First-principles data

the O-decorated V_N near the interface between Si<sub>3</sub>N<sub>4</sub> and the polar GaN surfaces (1.5 Å deep in a-Si<sub>3</sub>N<sub>4</sub> on Ga-face GaN (0001), interface 1) was studied in hybrid DFT (HSE06) (remark: one site in one model; a metastable level; this method missed its lab check), where its transition level above valence band of GaN (0/-1) equals 2.07 eV. a Ga vacancy near the interface of pseudomorphic Al0.5Ga0.5N on GaN(0001) (6.2 Å into the GaN from interface 1, the Ga face, (0001), of GaN against Al0.5Ga0.5N, at a site bonded to 4 N) was studied in DFT (r2SCAN) (remark: one site in one model; the same calculation in HSE06 missed its lab check), where its transition level above valence band of GaN (0/-1) equals 0.94 eV, its transition level above valence band of GaN (-1/-2) equals 1.34 eV and its transition level above valence band of GaN (-2/-3) equals 1.76 eV. a Ga dangling bond (backed by three N) with added SH near the interface of HfO2 on GaN(0001) (0.7 Å into the GaN from interface 1, the Ga face, (0001), of GaN against HfO2) was studied in hybrid DFT (HSE06) (remark: one site in one model; a metastable level; a lower structure may be missing; the passivant also bonds to other atoms; its depth differs with its charge; this method missed its lab check), where its transition level above valence band of GaN (+2/+1) equals 1.62 eV and its transition level above valence band of GaN (+1/0) equals 0.37 eV. Within hybrid DFT (HSE06), N_O near the Al<sub>2</sub>O<sub>3</sub>/GaN(0001) interface (GaN(0001)/a-Al<sub>2</sub>O<sub>3</sub>, Ga face, interface 1, 4.7 Å into a-Al<sub>2</sub>O<sub>3</sub>, site coordinated by 3 Al) (remark: one site in one model; this method missed its lab check) is found to have a transition level above valence band of GaN (0/-1) of 1.04 eV, a transition level below conduction band of GaN (0/-1) of 2.17 eV, a transition level above valence band of amorphous Al2O3 (0/-1) of 1.96 eV and a transition level below conduction band of amorphous Al2O3 (0/-1) of 3.48 eV. a near-interface V_Ga-H defect at SiO<sub>2</sub> on the polar faces of GaN (3.3 Å deep in GaN, interface 1, Ga-face (0001) GaN/SiO<sub>2</sub>) was studied in hybrid DFT (HSE06) (remark: one site in one model; a metastable level; the defect moves or rebonds away from this site; this method missed its lab check), where its transition level above valence band of GaN (+3/+2) equals 0.83 eV. Within HISS, a V_N–F pair near the Al<sub>2</sub>SiO<sub>5</sub>/GaN(0001) heterointerface (1.5 Å deep in GaN, interface 1, Ga-face (0001) GaN/Al<sub>2</sub>SiO<sub>5</sub>) (remark: one site in one model; a metastable level in HSE06; its depth differs with its charge; the same calculation in HSE06 missed its lab check) is found to have a transition level above valence band of GaN (+1/0) of 2.26 eV. Within HISS, V_Al near the interface of coherently strained Al<sub>0.25</sub>Ga<sub>0.75</sub>N on GaN(0001) (distance 1.6 Å into the Al<sub>0.25</sub>Ga<sub>0.75</sub>N from interface 1, Ga-face GaN(0001) against Al<sub>0.25</sub>Ga<sub>0.75</sub>N, site coordinated by 4 N) (remark: one site in one model; the defect moves or rebonds away from this site; the same calculation in HSE06 missed its lab check) is found to have a transition level above valence band of GaN (+4/+3) of 0.47 eV and a transition level above valence band of GaN (+3/0) of 1.15 eV.